DFT-HSE06 run on MgO, Rh dopant on a Mg site (Rh_Mg), charge 0, spin 1/2, about D4h symmetry, nucleus: Mg with 6 O at 1.98 to 2.12 Å, 4.26 Å from the atom with the most spin, mean of 2 alike finished: magnesium-25 quadrupole coupling constant eQV_zz/h = -6.69 MHz, EFG asymmetry parameter η = 0.00, site spin magnetisation (Voronoi-cell integration) = 0.008 electrons, Ns↑ − Ns↓ in the atom's PAW sphere = 0.002 electrons, p-projected spin magnetization within the atom's PAW sphere = 0.002 electrons, Nd↑ − Nd↓ in the atom's PAW sphere = 0.001 electrons
DFT-HSE06 run on h-BN (space group P63/mmc), B on N's site next to Mg on B's site, at the measured lattice, charge 0, spin 1/2, about C1 symmetry, nucleus: Mg with 3 N at 1.92 to 2.15 Å, part of the defect, 2.28 Å from the atom with the most spin finished: magnesium-25 quadrupole coupling constant eQV_zz/h = 19.9 MHz, EFG asymmetry parameter η = 0.04, site spin magnetisation (Voronoi-cell integration) = 0.074 electrons, Ns↑ − Ns↓ in the atom's PAW sphere = 0.008 electrons, p-projected spin magnetization within the atom's PAW sphere = 0.010 electrons, Nd↑ − Nd↓ in the atom's PAW sphere = 0.003 electrons
PBEsol on HSE06 geometries run on alpha-quartz SiO2 (space group P3221), Mg on Si's site next to interstitial Li, charge 0, spin 1/2, about C1 symmetry, nucleus: Mg with 4 O at 1.83 to 1.99 Å and 1 Li at 2.60 Å, part of the defect, 1.99 Å from the atom with the most spin finished: magnesium-25 quadrupole coupling constant eQV_zz/h = -13.6 MHz, site spin magnetisation (Voronoi-cell integration) = -0.003 electrons
PBEsol on HSE06 geometries run on ordered Hf0.5Zr0.5O2 (space group Pc), vacancy-Mg pair (v_O–Mg_Hf), polar orthorhombic phase, Hf and Zr in alternate (001) planes, charge +1, spin 1/2, on the O site with 2 Hf and 1 Zr at a mean 2.11 Å, about C1 symmetry, nucleus: Mg with 6 O at 2.06 to 2.31 Å, part of the defect, 2.21 Å from the atom with the most spin (remark: this charge is never the stable one) finished: magnesium-25 quadrupole coupling constant eQV_zz/h = -8.36 MHz, site spin magnetisation (Voronoi-cell integration) = -0.003 electrons
PBEsol on HSE06 geometries run on alpha-Al2O3, Mg-Mg pair (Mg_Al–Mg_Al), charge +1, spin 3/2, about C1 symmetry, nucleus: Mg with 6 O at 1.90 to 2.28 Å, part of the defect, 2.01 Å from the atom with the most spin (remark: the ground state is unsure) finished: magnesium-25 quadrupole coupling constant eQV_zz/h = -6.07 MHz, site spin magnetisation (Voronoi-cell integration) = 0.004 electrons
r2SCAN on HSE06 geometries run on wurtzite AlN (space group P63mc), Ca on Al's site next to Mg on Al's site, charge +1, spin 3/2, about Cs symmetry, nucleus: Mg with 4 N at 1.98 to 2.11 Å, part of the defect, 2.11 Å from the atom with the most spin (remark: a state with opposed spins is lower; the ground state is unsure) finished: magnesium-25 quadrupole coupling constant eQV_zz/h = 13.9 MHz, site spin magnetisation (Voronoi-cell integration) = 0.006 electrons